## ZnInGaO4 (space group R3m), O-site As, neutral defect on the Ga1Zn3-coordinated oxygen site of the ordered structure, 1 unpaired spin
r2SCAN results
minimum principal value of the onsite force-constant tensor Φ_ii of the arsenic atom: 10.5 eV/Å²
on-site IFC of As (intermediate axis): 13.4 eV/Å²
on-site IFC of As (stiffest axis): 13.8 eV/Å²